According to DD-PBE0, a substitutional fluorine impurity (F_O) in amorphous InGaZnO4 prepared by melt quenching at 270 K/ps (remark: a learned potential made the glass; not checked against measurements; some of its traps are shallow in r2SCAN, and may ionise in a larger cell) has a site-to-site standard deviation of the +1/-1 thermodynamic transition level of 0.29 eV. At the DFT (r2SCAN) level, an O vacancy in amorphous In-W-Zn oxide (In:W:Zn = 3:1:2) (remark: a learned potential made the glass; not checked against measurements; the RPA puts such levels lower in energy; single trapped electrons weren't searched, and may be lower in hybrids; some of its traps are shallow in r2SCAN, and may ionise in a larger cell; at some sites another trap is over 1 eV lower) shows a site-to-site standard deviation of the +2/0 thermodynamic transition level of 0.36 eV and a std. dev. of ε(+2/0) across sites, each charge state taken after any hop to lower energy of 0.27 eV. At the DD-PBE0 level, amorphous indium silicon zinc oxide (In:Si:Zn = 3:1:2 in atomic ratio) with interstitial hydrogen (remark: a learned potential made the glass; not checked against measurements; some of its traps are shallow in r2SCAN, and may ionise in a larger cell) shows a site-to-site standard deviation of the +1/-1 thermodynamic transition level of 0.26 eV and a std. dev. of ε(+1/-1) across sites, each charge state taken after any hop to lower energy of 0.25 eV.